DFT results

Co₃Hf₈Ni (P4/mmm), (001) in-plane biaxial strain of +0.75% / GGA-PBEsol / volume 17 Å³/atom
NaS8 (Cm), at 1.5 GPa / GGA-PBEsol / volume 22 Å³/atom
BaIrO₆Rh (P3̄1c) / GGA-PBEsol / volume 15 Å³/atom
Al₆SSe₅ (P3m1), pressure: 1.5 GPa / HSE06+D3 / volume 23 Å³/atom
Ni₃O₄Sr (Pm3̄n) / r²SCAN / volume 11 Å³/atom
Br₄HgLi₂ (Ama2) / HSE / volume 30 Å³/atom
ClCs₃F₅Rh (Cm) / GGA-PBEsol / volume 27 Å³/atom
Ca₄O₆Ru (R3̄c), -0.8% axial strain in the [0001] direction / r²SCAN / volume 13 Å³/atom